{"formula": "BaCoIrAs2", "sg": "I-4m2", "xc": "DFT (r2SCAN)", "G-modulus [GPa]": 34.4, "modulus of elasticity [GPa]": 89.6, "Poisson ratio": 0.30, "density [g/cm3]": 8.51, "K [GPa]": 75.0, "universal anisotropy index A^U": 0.47}
{"formula": "Ni2PdF6", "sg": "No. 136", "xc": "r2SCAN+U", "ratio of bulk modulus to shear modulus": 3.92, "longitudinal wave velocity [km/s]": 5.47, "vt [km/s]": 2.39, "mean sound speed [km/s]": 2.70, "Debye temperature TD [K]": 350, "minimal lattice thermal conductivity (k_min) [W/(m K)]": 1.1}
{"formula": "SrFe2AsN", "sg": "Cmcm", "xc": "DFT (r2SCAN)", "Bader volume averaged over Sr sites [Å^3]": 16.1, "Bader volume averaged over Fe sites [Å^3]": 12.6, "Bader volume averaged over As sites [Å^3]": 22.2, "Bader volume averaged over N sites [Å^3]": 14.4}
{"formula": "Y3Ni2Al6", "sg": "No. 229", "xc": "DFT (r2SCAN)", "Y 4d partial density of states at the Fermi level per eV per Y atom": 0.47, "Ni 3d partial density of states at the Fermi level per eV per Ni atom": 0.20, "Al 3p partial density of states at the Fermi level per eV per Al atom": 0.15}